Computed values

Formula & Case & Theory & Remark & Isotropic hyperfine coupling constant of ¹⁷⁷Hf [MHz] & Axial part (A∥ − A$_{iso}$)/2 of the ¹⁷⁷Hf hyperfine tensor [MHz] \\
\hline
monoclinic HfO$_2$ & Hf-site Mg neighboring Hf-site Nb, charge -2, spin 1/2, about C1 symmetry, nucleus: Hf with 7 O at 1.99 to 2.28 Å, 3.38 Å from the atom with the most spin & PBEsol on HSE06 geometries & hardly checked against measurements for such a metal; the isotropic part lacks core polarization & 33.0 & 0.70 \\